DFT (PBEsol) gives TiW2C (space group P4/nmm) an elastic shear modulus of 127 GPa and a modulus of elasticity in tension of 331 GPa.
DFT (r2SCAN) gives rhombohedral MoB₂ an elastic shear modulus of 237 GPa and a modulus of elasticity in tension of 567 GPa. Experiment gives MoB2 (phase not stated) a Young's modulus of 569 GPa.
DFT (r2SCAN) predicts that Ti4Co2O (space group Fd-3m) has an elastic shear modulus of 94 GPa and a modulus of elasticity in tension of 242 GPa.
DFT (r2SCAN) predicts that V₂NiBe₂Si (space group Cmcm) has an elastic shear modulus of 143 GPa and a modulus of elasticity in tension of 335 GPa.